{"formula": "LaRh3Ir2", "sg": "P6/mmm, #191", "case": "ISPIN = 1", "xc": "r2SCAN", "density [g/cm³]": 13.15, "cohesive energy [eV/atom]": 6.01, "states at Fermi level [per eV per atom]": 1.42}
{"formula": "RaNi2Sb2", "sg": "C2/m, #12", "xc": "r²SCAN+rVV10", "density [g/cm³]": 8.11, "energy above competing phases [meV/atom]": 12, "cohesive energy [eV/atom]": 3.96, "states at Fermi level [per eV per atom]": 0.70}
{"formula": "Ba2CuF6", "sg": "Cmce, #64", "xc": "r²SCAN+rVV10", "density [g/cm³]": 5.68, "energy above competing phases [meV/atom]": -20, "cohesive energy [eV/atom]": 5.02}
{"formula": "Ba2CrRuO6", "sg": "P6_3mc, #186", "xc": "r2SCAN", "density [g/cm³]": 6.60, "cohesive energy [eV/atom]": 5.44}
{"formula": "GdPt3Ga6", "sg": "P-6m2, #187", "xc": "r2SCAN", "density [g/cm³]": 10.98, "cohesive energy [eV/atom]": 4.45, "states at Fermi level [per eV per atom]": 0.335}
{"formula": "Cr3TeI7", "sg": "P3m1, #156", "xc": "r²SCAN+rVV10", "density [g/cm³]": 5.46, "energy above competing phases [meV/atom]": 14, "cohesive energy [eV/atom]": 2.78}
{"formula": "bismuth tetroxide", "sg": "C2/c, #15", "xc": "r2SCAN", "density [g/cm³]": 9.31, "energy above competing phases [meV/atom]": 1}
{"formula": "Ir2Pt7B", "sg": "R3m, #160", "xc": "r2SCAN", "density [g/cm³]": 20.51, "cohesive energy [eV/atom]": 6.08, "states at Fermi level [per eV per atom]": 1.445}
{"formula": "cuprous sulfide", "sg": "P4/nmm, #129", "expt.": "Cu2S (P21/c): density 5.8 g/cm³ (given as specific gravity); Cu2S (phase not stated): cohesive energy 3.55 eV per atom (heats of formation)", "xc": "r²SCAN+rVV10", "density [g/cm³]": 5.15, "energy above competing phases [meV/atom]": 77, "cohesive energy [eV/atom]": 3.93}
{"formula": "rhombohedral potassium niobium oxide", "expt.": "KNbO3 (orthorhombic, Amm2): density 4.621 g/cm³ (single crystal)", "xc": "PBE", "density [g/cm³]": 4.45, "cohesive energy [eV/atom]": 5.97}
{"formula": "Heusler Ru2MnSi", "sg": "Fm-3m, #225", "xc": "PBE", "density [g/cm³]": 9.18, "energy above competing phases [meV/atom]": -107, "cohesive energy [eV/atom]": 5.94, "states at Fermi level [per eV per atom]": 0.60}
{"formula": "SrPd2Si2", "sg": "I4/mmm, #139", "xc": "r2SCAN", "density [g/cm³]": 6.40, "energy above competing phases [meV/atom]": -12, "cohesive energy [eV/atom]": 4.63, "states at Fermi level [per eV per atom]": 0.54}
{"formula": "Cs4CoO3", "sg": "Imm2, #44", "xc": "r2SCAN", "density [g/cm³]": 3.33, "energy above competing phases [meV/atom]": 93, "cohesive energy [eV/atom]": 3.17}
{"formula": "LiScSn", "sg": "P6_3/mmc, #194", "xc": "PBE", "density [g/cm³]": 4.66, "energy above competing phases [meV/atom]": -29, "cohesive energy [eV/atom]": 3.55, "states at Fermi level [per eV per atom]": 0.36}
{"formula": "Ge2SbTe2", "sg": "P1, #1", "xc": "vdW-DF3-opt2", "density [g/cm³]": 6.21, "energy above competing phases [meV/atom]": 37}
{"formula": "Ba2NiThO6", "sg": "Fm-3m", "xc": "r²SCAN+U", "density [g/cm³]": 7.63}
{"formula": "GdBi2O4F", "sg": "I-4m2", "xc": "r2SCAN", "density [g/cm³]": 8.17, "energy above competing phases [meV/atom]": 32, "cohesive energy [eV/atom]": 4.91}
{"formula": "Ni2Pt2Cd", "sg": "I4/mmm", "xc": "r2SCAN", "density [g/cm³]": 14.58, "energy above competing phases [meV/atom]": 60, "cohesive energy [eV/atom]": 4.51, "states at Fermi level [per eV per atom]": 0.52}
{"formula": "CsNbBr3", "sg": "P6_3/mmc, #194", "xc": "r2SCAN", "density [g/cm³]": 4.73, "energy above competing phases [meV/atom]": 59, "cohesive energy [eV/atom]": 3.62}
{"formula": "BaTh2S5", "sg": "I4/mcm, #140", "xc": "r2SCAN", "density [g/cm³]": 6.11, "cohesive energy [eV/atom]": 5.92}
{"formula": "thallium calcium bromide", "sg": "R3c, #161", "xc": "r²SCAN+rVV10", "density [g/cm³]": 4.73, "energy above competing phases [meV/atom]": 36, "cohesive energy [eV/atom]": 3.55}
{"formula": "SrAuP", "sg": "P-6m2, #187", "xc": "r2SCAN", "density [g/cm³]": 7.51, "cohesive energy [eV/atom]": 3.90, "states at Fermi level [per eV per atom]": 0.22}
{"formula": "Er2HgSb2", "sg": "P4/nmm, #129", "case": "ISPIN = 1", "xc": "r2SCAN", "density [g/cm³]": 9.23, "states at Fermi level [per eV per atom]": 0.221}
{"formula": "LiYSe2", "sg": "I4_1/amd, #141", "xc": "r²SCAN+D4", "density [g/cm³]": 4.56, "energy above competing phases [meV/atom]": 16}